Task: estimate the transition-state theory on optB88-vdW//r²SCAN+rVV10 result for the reaction MoO2Cl2 → MoO2Cl* + Cl* at a full inhibitor layer of pivalic acid (bound by tBuCOOH → C5H9O2* + ½ H2; 3.9 per nm²) on TiN(100) (clean surface) (1.78 nm² cell, gas at 10 Pa) (remark: not checked against measurements; a product has no bond to the surface, and might desorb; its electronic state is in doubt; the reference layer relaxed to a lower form; with estimated vibrations).
Answer: log10 of the reverse rate constant in s⁻¹ (400 °C) 7.6

Task: estimate the transition-state theory on optB88-vdW//r²SCAN+rVV10 result for the reaction MoCl5 → MoCl5* (between the inhibitors) at a full inhibitor layer of iodoethane (bound by EtI → C2H4* + I* + ½ H2; 2.7 per nm²) on bare tungsten(110) (1.48 nm² cell, gas at 10 Pa) (remark: not checked against measurements; from a constrained structure, not a true saddle; the inhibitors move aside, over an unknown barrier; the top may be a constrained point on the way into the layer; with estimated vibrations).
Answer: log10 of the reverse rate constant in s⁻¹ (400 °C) 7.8